Calculated properties

Mn diffusion along the Cu(111)/Ti-terminated TiN(111) coincidence interface, coincidence-site match of 4:3 surface cells, θ = 30°, TiN strain -2.4%, -2.4%
functional: GGA-PBEsol
remark: the same calculation in r2SCAN missed its lab check; an idealized interface; may depend on the cell's width
energy of interstitial or interstitialcy Mn above the most favourable Mn configuration there: 1.08 eV